Computed values

formula & symmetry & method & remark & result \\
\hline
K$_2$BaO$_2$ & P$\bar{3}$m1 & r2SCAN & - & energy of formation -1.8 eV per atom \\
Gd$_3$Pd$_7$P$_4$ & C2/m & r2SCAN & the magnetic order is undecided & largest atomic moment 7.04 μB; magnetisation 0.00 T; size of the spin polarisation at Fermi level 0.0 %; lead of parallel spins over the best other order -3 meV per magnetic atom \\